DFT results

| formula | theory | electronic density of states near the Fermi level (within about 0.4 eV) [states/eV per atom] |
|---|---|---|
| L12 TiZn3 | HSE06 | 0.564 |